Calculated properties

Task: estimate the LAK on r2SCAN geometries result for an O atom (neighbours Ga at 1.90 Å (which has 4 O), Zn at 1.95 Å (3 O), Zn at 2.03 Å (4 O), Zn at 2.14 Å (4 O); 3.86 Å from the defect) at an O vacancy holding one H (charge 0; as H on metal; the missing O was bonded to 2 Ga and 1 Zn; nearest metals Ga at 1.6 Å, Ga at 1.9 Å, Zn at 2.5 Å, Zn at 3.0 Å and Zn at 3.3 Å) in amorphous Ga-Zn mixed oxide with a molar Ga-to-Zn ratio of 1:1 (remark: not checked against measurements; a learned potential made the glass; this form is never the stable one in HSE06).
Answer: oxygen-17 isotropic hyperfine coupling (HFC) -30.0 MHz, smallest-magnitude principal component of the oxygen-17 hyperfine interaction -21.3 MHz, oxygen-17 principal hyperfine parameter A of intermediate magnitude -21.5 MHz and largest-magnitude principal value of the ¹⁷O hyperfine tensor -47.3 MHz

Q: What does LAK on r2SCAN geometries give for an O atom (neighbours Ga at 1.90 Å (which has 3 O), Zn at 2.02 Å (4 O), In at 2.21 Å (6 O), In at 2.22 Å (6 O); 2.51 Å from the defect) at an O vacancy (charge +1; the missing O was bonded to 1 In and 2 Ga; nearest metals Ga at 1.8 Å, In at 2.0 Å, Ga at 2.2 Å, Zn at 3.4 Å and In at 3.6 Å) in a-In–Ga–Zn–O with cation ratio In:Ga:Zn = 2:1:1 (remark: not checked against measurements; a learned potential made the glass; this form is never the stable one in HSE06)?
A: The oxygen-17 isotropic hyperfine coupling (HFC) is -46.2 MHz, the smallest-magnitude principal component of the oxygen-17 hyperfine interaction is -37.9 MHz, the oxygen-17 principal hyperfine parameter A of intermediate magnitude is -38.2 MHz and the largest-magnitude principal value of the ¹⁷O hyperfine tensor is -62.6 MHz.

Task: estimate the DFT-r2SCAN result for an O atom (neighbours Ga at 2.06 Å (which has 5 O), Zn at 2.12 Å (4 O), In at 2.22 Å (5 O), In at 2.41 Å (4 O), In at 2.55 Å (5 O); 5.05 Å from the defect) at an O vacancy holding one H (charge 0; as H on metal; the missing O was bonded to 1 In, 1 Ga and 1 Zn; nearest metals Zn at 1.4 Å, Ga at 2.0 Å, In at 3.0 Å, In at 3.2 Å and Ga at 3.3 Å) in a-InGaZnO<sub>4</sub> (cooling rate 270 K/ps) (remark: not checked against measurements; a learned potential made the glass; it may ionize in a larger cell; this form is never the stable one in HSE06).
Answer: oxygen-17 isotropic hyperfine coupling (HFC) -87.0 MHz, smallest-magnitude principal component of the oxygen-17 hyperfine interaction -71.0 MHz, oxygen-17 principal hyperfine parameter A of intermediate magnitude -71.0 MHz and largest-magnitude principal value of the ¹⁷O hyperfine tensor -119 MHz

Task: estimate the HSE06 on r2SCAN geometries result for an O atom (neighbours Ga at 1.91 Å (which has 4 O), Ga at 1.94 Å (5 O), Ga at 1.96 Å (4 O); 2.39 Å from the defect) at an O vacancy (charge +1; the missing O was bonded to 2 Ga; nearest metals Ga at 1.7 Å, Ga at 1.9 Å, Ga at 3.0 Å, Ga at 3.5 Å and Ga at 3.6 Å) in amorphous form of Ga<sub>2</sub>O<sub>3</sub> (remark: not checked against measurements; a learned potential made the glass; this form is never the stable one in HSE06).
Answer: oxygen-17 isotropic hyperfine coupling (HFC) -31.1 MHz, smallest-magnitude principal component of the oxygen-17 hyperfine interaction -18.2 MHz, oxygen-17 principal hyperfine parameter A of intermediate magnitude -18.6 MHz and largest-magnitude principal value of the ¹⁷O hyperfine tensor -56.4 MHz

Q: What does HSE06 on r2SCAN geometries give for an O atom (neighbours Ga at 1.90 Å (which has 4 O), In at 2.15 Å (5 O), In at 2.15 Å (4 O), Zn at 2.21 Å (5 O); 2.62 Å from the defect) at an O vacancy (charge +1; the missing O was bonded to 1 In and 2 Ga; nearest metals In at 1.4 Å, Ga at 1.8 Å, Ga at 3.2 Å, Ga at 3.3 Å and Ga at 3.4 Å) in a-In–Ga–Zn–O with cation ratio In:Ga:Zn = 1:4:1 (remark: not checked against measurements; a learned potential made the glass; this form is never the stable one in HSE06)?
A: The oxygen-17 isotropic hyperfine coupling (HFC) is -41.0 MHz, the smallest-magnitude principal component of the oxygen-17 hyperfine interaction is -29.7 MHz, the oxygen-17 principal hyperfine parameter A of intermediate magnitude is -29.8 MHz and the largest-magnitude principal value of the ¹⁷O hyperfine tensor is -63.5 MHz.

Q: What does DFT-r2SCAN give for an O atom (neighbours Ga at 1.92 Å (which has 3 O), Ga at 1.99 Å (4 O), Zn at 2.09 Å (5 O), In at 2.29 Å (5 O); 2.83 Å from the defect) at an O vacancy holding one H (charge 0; as H on metal; the missing O was bonded to 2 Ga and 1 Zn; nearest metals Ga at 1.7 Å, Zn at 1.9 Å, Ga at 1.9 Å, Ga at 2.9 Å and Zn at 3.5 Å) in a-In–Ga–Zn–O with cation ratio In:Ga:Zn = 1:3:2 (remark: not checked against measurements; a learned potential made the glass; this form is never the stable one in HSE06)?
A: The oxygen-17 isotropic hyperfine coupling (HFC) is -40.2 MHz, the smallest-magnitude principal component of the oxygen-17 hyperfine interaction is -33.5 MHz, the oxygen-17 principal hyperfine parameter A of intermediate magnitude is -33.6 MHz and the largest-magnitude principal value of the ¹⁷O hyperfine tensor is -53.6 MHz.

Q: What does LAK on r2SCAN geometries give for an O atom (neighbours Ga at 1.84 Å (which has 3 O), In at 2.21 Å (5 O), In at 2.32 Å (6 O), In at 2.37 Å (5 O); 2.76 Å from the defect) at an O vacancy (charge +1; the missing O was bonded to 3 In and 1 Ga; nearest metals Ga at 1.8 Å, In at 2.3 Å, In at 2.4 Å, In at 3.2 Å and In at 3.7 Å) in amorphous In-Ga mixed oxide with a molar In-to-Ga ratio of 3:1 (remark: not checked against measurements; a learned potential made the glass; it may ionize in a larger cell; this form is never the stable one in HSE06)?
A: The oxygen-17 isotropic hyperfine coupling (HFC) is -51.4 MHz, the smallest-magnitude principal component of the oxygen-17 hyperfine interaction is -42.5 MHz, the oxygen-17 principal hyperfine parameter A of intermediate magnitude is -42.7 MHz and the largest-magnitude principal value of the ¹⁷O hyperfine tensor is -69.1 MHz.

Task: estimate the HSE06 on r2SCAN geometries result for an O atom (neighbours Ga at 1.84 Å (which has 4 O), Zn at 1.94 Å (4 O), In at 2.06 Å (5 O); 2.62 Å from the defect) at an O vacancy (charge +1; the missing O was bonded to 1 In, 1 Ga and 2 Zn; nearest metals Zn at 2.2 Å, Ga at 2.3 Å, In at 2.5 Å, Zn at 2.7 Å and Zn at 2.9 Å) in amorphous In-Ga-Zn oxide (In:Ga:Zn = 1:1:2) (remark: not checked against measurements; a learned potential made the glass; this form is never the stable one in HSE06).
Answer: oxygen-17 isotropic hyperfine coupling (HFC) -68.3 MHz, smallest-magnitude principal component of the oxygen-17 hyperfine interaction -59.8 MHz, oxygen-17 principal hyperfine parameter A of intermediate magnitude -60.1 MHz and largest-magnitude principal value of the ¹⁷O hyperfine tensor -85.1 MHz

Task: estimate the LAK on r2SCAN geometries result for an O atom (neighbours Zn at 1.95 Å (which has 4 O), Zn at 1.97 Å (4 O), In at 2.10 Å (6 O), In at 2.38 Å (6 O); 2.36 Å from the defect) at interstitial H (charge 0; as H on metal; nearest metals Zn at 1.7 Å, Zn at 1.8 Å, In at 3.0 Å, In at 3.1 Å and Zn at 3.2 Å) in amorphous In-Zn mixed oxide with a molar In-to-Zn ratio of 1:1 (remark: a learned potential made the glass; the structure isn't a minimum in HSE06; this form is never the stable one in HSE06).
Answer: oxygen-17 isotropic hyperfine coupling (HFC) -41.7 MHz, smallest-magnitude principal component of the oxygen-17 hyperfine interaction -19.1 MHz, oxygen-17 principal hyperfine parameter A of intermediate magnitude -19.4 MHz and largest-magnitude principal value of the ¹⁷O hyperfine tensor -86.8 MHz

Q: What does HSE06 on r2SCAN geometries give for an O atom (neighbours Ga at 1.88 Å (which has 4 O), Ga at 1.90 Å (4 O), Ga at 2.01 Å (4 O); 2.87 Å from the defect) at an O vacancy (charge +1; the missing O was bonded to 3 Ga; nearest metals Ga at 1.7 Å, Ga at 1.9 Å, Ga at 2.2 Å, Ga at 3.4 Å and Ga at 3.5 Å) in amorphous In-Ga oxide (In:Ga = 1:5) (remark: not checked against measurements; a learned potential made the glass; this form is never the stable one in HSE06)?
A: The oxygen-17 isotropic hyperfine coupling (HFC) is -94.0 MHz, the smallest-magnitude principal component of the oxygen-17 hyperfine interaction is -79.0 MHz, the oxygen-17 principal hyperfine parameter A of intermediate magnitude is -79.0 MHz and the largest-magnitude principal value of the ¹⁷O hyperfine tensor is -124 MHz.

Task: estimate the LAK on r2SCAN geometries result for an O atom (neighbours Zn at 1.94 Å (which has 4 O), Zn at 1.99 Å (4 O), Zn at 2.02 Å (4 O), Zn at 2.06 Å (5 O); 2.35 Å from the defect) at interstitial H (charge 0; as H on metal; nearest metals Zn at 1.7 Å, Zn at 1.8 Å, Zn at 1.9 Å, Zn at 2.8 Å and Zn at 3.5 Å) in amorphous Ga-Zn mixed oxide with a molar Ga-to-Zn ratio of 1:2 (remark: a learned potential made the glass; the structure isn't a minimum in HSE06; this form is never the stable one in HSE06).
Answer: oxygen-17 isotropic hyperfine coupling (HFC) -53.3 MHz, smallest-magnitude principal component of the oxygen-17 hyperfine interaction -29.8 MHz, oxygen-17 principal hyperfine parameter A of intermediate magnitude -30.3 MHz and largest-magnitude principal value of the ¹⁷O hyperfine tensor -99.8 MHz

Q: What does DFT-r2SCAN give for an O atom (neighbours Ga at 1.84 Å (which has 3 O), Zn at 1.87 Å (4 O), Ga at 1.94 Å (5 O); 2.63 Å from the defect) at an O vacancy (charge +1; the missing O was bonded to 2 Ga and 1 Zn; nearest metals Ga at 1.6 Å, Zn at 2.0 Å, Ga at 2.5 Å, Ga at 2.8 Å and Ga at 3.2 Å) in amorphous Ga-Zn mixed oxide with a molar Ga-to-Zn ratio of 5:1 (remark: not checked against measurements; a learned potential made the glass; this form is never the stable one in HSE06)?
A: The oxygen-17 isotropic hyperfine coupling (HFC) is -76.7 MHz, the smallest-magnitude principal component of the oxygen-17 hyperfine interaction is -66.8 MHz, the oxygen-17 principal hyperfine parameter A of intermediate magnitude is -67.6 MHz and the largest-magnitude principal value of the ¹⁷O hyperfine tensor is -95.6 MHz.

Q: What does LAK on r2SCAN geometries give for an O atom (neighbours Zn at 2.05 Å (which has 5 O), Zn at 2.05 Å (4 O), In at 2.15 Å (5 O), In at 2.22 Å (4 O); 2.39 Å from the defect) at an O vacancy (charge +1; the missing O was bonded to 2 In and 2 Zn; nearest metals In at 1.7 Å, Zn at 2.0 Å, Zn at 2.3 Å, Ga at 3.0 Å and In at 3.1 Å) in a-In–Ga–Zn–O with cation ratio In:Ga:Zn = 1:1:4 (remark: not checked against measurements; a learned potential made the glass; this form is never the stable one in HSE06)?
A: The oxygen-17 isotropic hyperfine coupling (HFC) is -40.2 MHz, the smallest-magnitude principal component of the oxygen-17 hyperfine interaction is -29.6 MHz, the oxygen-17 principal hyperfine parameter A of intermediate magnitude is -29.8 MHz and the largest-magnitude principal value of the ¹⁷O hyperfine tensor is -61.3 MHz.

Task: estimate the LAK on r2SCAN geometries result for an O atom (neighbours Ga at 1.88 Å (which has 4 O), Zn at 1.96 Å (4 O), In at 2.22 Å (6 O), In at 2.33 Å (5 O); 4.13 Å from the defect) at an O vacancy holding one H (charge 0; as H on metal; the missing O was bonded to 2 In, 1 Ga and 1 Zn; nearest metals Zn at 1.9 Å, Ga at 2.0 Å, In at 2.1 Å, In at 2.2 Å and Ga at 3.7 Å) in a-In–Ga–Zn–O with cation ratio In:Ga:Zn = 3:1:2 (remark: not checked against measurements; a learned potential made the glass; it may ionize in a larger cell; this form is never the stable one in HSE06).
Answer: oxygen-17 isotropic hyperfine coupling (HFC) -55.6 MHz, smallest-magnitude principal component of the oxygen-17 hyperfine interaction -48.6 MHz, oxygen-17 principal hyperfine parameter A of intermediate magnitude -48.8 MHz and largest-magnitude principal value of the ¹⁷O hyperfine tensor -69.4 MHz

Q: What does DFT-r2SCAN give for an O atom (neighbours Ga at 1.84 Å (which has 4 O), Ga at 1.96 Å (3 O), Zn at 2.10 Å (4 O), Ga at 2.33 Å (5 O); 2.71 Å from the defect) at an O vacancy (charge +1; the missing O was bonded to 1 In and 2 Ga; nearest metals Ga at 1.7 Å, In at 2.7 Å, Ga at 2.9 Å, Ga at 3.0 Å and Zn at 3.1 Å) in a-In–Ga–Zn–O with cation ratio In:Ga:Zn = 1:2:1 (remark: not checked against measurements; a learned potential made the glass; this form is never the stable one in HSE06)?
A: The oxygen-17 isotropic hyperfine coupling (HFC) is -59.6 MHz, the smallest-magnitude principal component of the oxygen-17 hyperfine interaction is -49.9 MHz, the oxygen-17 principal hyperfine parameter A of intermediate magnitude is -50.0 MHz and the largest-magnitude principal value of the ¹⁷O hyperfine tensor is -78.9 MHz.

Q: What does LAK on r2SCAN geometries give for an O atom (neighbours Zn at 1.88 Å (which has 3 O), Zn at 1.89 Å (4 O), In at 2.04 Å (5 O); 2.84 Å from the defect) at an O vacancy (charge +1; the missing O was bonded to 4 Zn; nearest metals Zn at 1.8 Å, Zn at 2.1 Å, Zn at 2.7 Å, Zn at 2.8 Å and Ga at 3.5 Å) in amorphous In-Ga-Zn oxide (In:Ga:Zn = 1:3:6) (remark: not checked against measurements; a learned potential made the glass; this form is never the stable one in HSE06)?
A: The oxygen-17 isotropic hyperfine coupling (HFC) is -46.8 MHz, the smallest-magnitude principal component of the oxygen-17 hyperfine interaction is -39.7 MHz, the oxygen-17 principal hyperfine parameter A of intermediate magnitude is -39.9 MHz and the largest-magnitude principal value of the ¹⁷O hyperfine tensor is -60.7 MHz.

Task: estimate the LAK on r2SCAN geometries result for an O atom (neighbours Ga at 1.84 Å (which has 4 O), Zn at 1.93 Å (4 O), In at 2.10 Å (3 O); 3.16 Å from the defect) at an O vacancy holding two H (charge +1; as one H on metal and a hydroxyl; the missing O was bonded to 2 In and 1 Ga; nearest metals Ga at 1.9 Å, In at 2.4 Å, In at 2.5 Å, Zn at 3.2 Å and Zn at 3.7 Å) in a-In–Ga–Zn–O with cation ratio In:Ga:Zn = 5:1:6 (remark: not checked against measurements; a learned potential made the glass; this form is never the stable one in HSE06).
Answer: oxygen-17 isotropic hyperfine coupling (HFC) -77.0 MHz, smallest-magnitude principal component of the oxygen-17 hyperfine interaction -68.0 MHz, oxygen-17 principal hyperfine parameter A of intermediate magnitude -68.0 MHz and largest-magnitude principal value of the ¹⁷O hyperfine tensor -95.0 MHz

Task: estimate the LAK on r2SCAN geometries result for an O atom (neighbours Ga at 1.85 Å (which has 3 O), In at 2.26 Å (6 O), In at 2.35 Å (6 O), In at 2.51 Å (7 O); 3.23 Å from the defect) at an O vacancy (charge +1; the missing O was bonded to 3 In and 1 Ga; nearest metals In at 1.9 Å, Ga at 2.0 Å, In at 2.7 Å, In at 2.7 Å and In at 3.6 Å) in a-In–Ga–Zn–O with cation ratio In:Ga:Zn = 3:1:1 (remark: not checked against measurements; a learned potential made the glass; this form is never the stable one in HSE06).
Answer: oxygen-17 isotropic hyperfine coupling (HFC) -26.3 MHz, smallest-magnitude principal component of the oxygen-17 hyperfine interaction -17.8 MHz, oxygen-17 principal hyperfine parameter A of intermediate magnitude -18.4 MHz and largest-magnitude principal value of the ¹⁷O hyperfine tensor -42.7 MHz

Task: estimate the LAK on r2SCAN geometries result for an O atom (neighbours Ga at 1.86 Å (which has 3 O), In at 2.09 Å (6 O), In at 2.29 Å (5 O), In at 2.37 Å (6 O); 2.78 Å from the defect) at an O vacancy (charge +1; the missing O was bonded to 1 In and 2 Ga; nearest metals Ga at 1.8 Å, Ga at 2.1 Å, In at 2.3 Å, In at 3.1 Å and In at 3.5 Å) in amorphous In-Ga mixed oxide with a molar In-to-Ga ratio of 2:1 (remark: not checked against measurements; a learned potential made the glass; it may ionize in a larger cell; this form is never the stable one in HSE06).
Answer: oxygen-17 isotropic hyperfine coupling (HFC) -50.8 MHz, smallest-magnitude principal component of the oxygen-17 hyperfine interaction -39.4 MHz, oxygen-17 principal hyperfine parameter A of intermediate magnitude -39.9 MHz and largest-magnitude principal value of the ¹⁷O hyperfine tensor -73.2 MHz

Q: What does LAK on r2SCAN geometries give for an O atom (neighbours Zn at 1.91 Å (which has 3 O), Zn at 1.99 Å (4 O), Zn at 2.14 Å (5 O), In at 2.24 Å (4 O); 3.3 Å from the defect) at an O vacancy holding one H (charge 0; as H on metal; the missing O was bonded to 1 In and 2 Zn; nearest metals Zn at 1.8 Å, Zn at 2.0 Å, In at 2.1 Å, In at 3.2 Å and Zn at 3.3 Å) in amorphous In-Zn oxide (In:Zn = 1:2) (remark: not checked against measurements; a learned potential made the glass; it may ionize in a larger cell; this form is never the stable one in HSE06)?
A: The oxygen-17 isotropic hyperfine coupling (HFC) is -98.0 MHz, the smallest-magnitude principal component of the oxygen-17 hyperfine interaction is -90.0 MHz, the oxygen-17 principal hyperfine parameter A of intermediate magnitude is -91.0 MHz and the largest-magnitude principal value of the ¹⁷O hyperfine tensor is -113 MHz.

Task: estimate the HSE06 on r2SCAN geometries result for an O atom (neighbours In at 2.21 Å (which has 6 O), In at 2.28 Å (6 O), In at 2.30 Å (5 O), In at 2.32 Å (4 O); 2.46 Å from the defect) at an O vacancy holding one H (charge 0; as H on metal; the missing O was bonded to 3 In; nearest metals In at 1.6 Å, In at 2.1 Å, In at 2.4 Å, In at 3.1 Å and In at 3.8 Å) in amorphous form of In<sub>2</sub>O<sub>3</sub> (remark: not checked against measurements; a learned potential made the glass; this form is never the stable one in HSE06).
Answer: oxygen-17 isotropic hyperfine coupling (HFC) -42.3 MHz, smallest-magnitude principal component of the oxygen-17 hyperfine interaction -31.0 MHz, oxygen-17 principal hyperfine parameter A of intermediate magnitude -31.5 MHz and largest-magnitude principal value of the ¹⁷O hyperfine tensor -64.5 MHz

Task: estimate the DFT-r2SCAN result for an O atom (neighbours Ga at 1.85 Å (which has 3 O), Ga at 1.88 Å (4 O), Zn at 1.93 Å (4 O); 3.45 Å from the defect) at an O vacancy (charge +1; the missing O was bonded to 1 Ga and 2 Zn; nearest metals Ga at 1.8 Å, Zn at 2.0 Å, Zn at 2.7 Å, Zn at 2.8 Å and Zn at 2.8 Å) in amorphous Ga-Zn mixed oxide with a molar Ga-to-Zn ratio of 1:5 (remark: not checked against measurements; a learned potential made the glass; this form is never the stable one in HSE06).
Answer: oxygen-17 isotropic hyperfine coupling (HFC) -39.9 MHz, smallest-magnitude principal component of the oxygen-17 hyperfine interaction -30.5 MHz, oxygen-17 principal hyperfine parameter A of intermediate magnitude -30.6 MHz and largest-magnitude principal value of the ¹⁷O hyperfine tensor -58.8 MHz

Q: What does DFT-r2SCAN give for an O atom (neighbours Zn at 2.01 Å (which has 4 O), Ga at 2.09 Å (5 O), In at 2.16 Å (6 O), In at 2.31 Å (6 O); 2.51 Å from the defect) at interstitial H (charge 0; as H on metal; nearest metals Zn at 1.7 Å, Ga at 1.9 Å, In at 2.9 Å, Ga at 3.1 Å and In at 3.1 Å) in a-In–Ga–Zn–O with cation ratio In:Ga:Zn = 2:2:1 (remark: a learned potential made the glass; the structure isn't a minimum in HSE06; this form is never the stable one in HSE06)?
A: The oxygen-17 isotropic hyperfine coupling (HFC) is -21.8 MHz, the smallest-magnitude principal component of the oxygen-17 hyperfine interaction is 0.5 MHz, the oxygen-17 principal hyperfine parameter A of intermediate magnitude is 0.6 MHz and the largest-magnitude principal value of the ¹⁷O hyperfine tensor is -66.4 MHz.

Task: estimate the DFT-r2SCAN result for an O atom (neighbours Zn at 1.93 Å (which has 4 O), Zn at 2.00 Å (4 O), In at 2.15 Å (6 O), In at 2.37 Å (6 O); H at 2.27 Å; 2.28 Å from the defect) at interstitial H (charge 0; as H on metal; nearest metals Zn at 1.7 Å, Ga at 2.5 Å, In at 2.8 Å, Ga at 2.9 Å and In at 2.9 Å) in a-In–Ga–Zn–O with cation ratio In:Ga:Zn = 3:2:1 (remark: a learned potential made the glass; this form is never the stable one in HSE06).
Answer: oxygen-17 isotropic hyperfine coupling (HFC) -61.0 MHz, smallest-magnitude principal component of the oxygen-17 hyperfine interaction -21.0 MHz, oxygen-17 principal hyperfine parameter A of intermediate magnitude -21.0 MHz and largest-magnitude principal value of the ¹⁷O hyperfine tensor -139 MHz

Task: estimate the HSE06 on r2SCAN geometries result for an O atom (neighbours Ga at 1.82 Å (which has 3 O), Zn at 1.96 Å (4 O), Zn at 2.15 Å (4 O), Zn at 2.26 Å (4 O); 2.37 Å from the defect) at an O vacancy (charge +1; the missing O was bonded to 2 Ga and 1 Zn; nearest metals Ga at 1.7 Å, Ga at 1.8 Å, Zn at 2.2 Å, Zn at 3.0 Å and Ga at 3.0 Å) in amorphous Ga-Zn mixed oxide with a molar Ga-to-Zn ratio of 2:1 (remark: not checked against measurements; a learned potential made the glass; this form is never the stable one in HSE06).
Answer: oxygen-17 isotropic hyperfine coupling (HFC) -38.0 MHz, smallest-magnitude principal component of the oxygen-17 hyperfine interaction -27.3 MHz, oxygen-17 principal hyperfine parameter A of intermediate magnitude -27.7 MHz and largest-magnitude principal value of the ¹⁷O hyperfine tensor -58.8 MHz

Task: estimate the DFT-r2SCAN result for an O atom (neighbours Ga at 2.00 Å (which has 4 O), Ga at 2.12 Å (5 O), In at 2.21 Å (5 O), In at 2.32 Å (6 O); 2.07 Å from the defect) at an O vacancy (charge +1; the missing O was bonded to 3 In and 1 Ga; nearest metals Ga at 2.1 Å, In at 2.1 Å, In at 2.3 Å, In at 2.5 Å and Ga at 3.3 Å) in amorphous In-Ga mixed oxide with a molar In-to-Ga ratio of 1:1 (remark: not checked against measurements; a learned potential made the glass; this form is never the stable one in HSE06).
Answer: oxygen-17 isotropic hyperfine coupling (HFC) -67.7 MHz, smallest-magnitude principal component of the oxygen-17 hyperfine interaction -58.8 MHz, oxygen-17 principal hyperfine parameter A of intermediate magnitude -59.4 MHz and largest-magnitude principal value of the ¹⁷O hyperfine tensor -84.9 MHz

Q: What does DFT-r2SCAN give for an O atom (neighbours Ga at 1.87 Å (which has 4 O), Zn at 1.99 Å (4 O), In at 2.16 Å (6 O); 2.61 Å from the defect) at interstitial H (charge 0; as H on metal; nearest metals Zn at 1.7 Å, Zn at 2.8 Å, Ga at 2.9 Å, In at 3.2 Å and In at 3.3 Å) in a-In–Ga–Zn–O with cation ratio In:Ga:Zn = 2:1:2 (remark: a learned potential made the glass; the structure isn't a minimum in HSE06; this form is never the stable one in HSE06)?
A: The oxygen-17 isotropic hyperfine coupling (HFC) is -29.8 MHz, the smallest-magnitude principal component of the oxygen-17 hyperfine interaction is -15.6 MHz, the oxygen-17 principal hyperfine parameter A of intermediate magnitude is -15.7 MHz and the largest-magnitude principal value of the ¹⁷O hyperfine tensor is -58.2 MHz.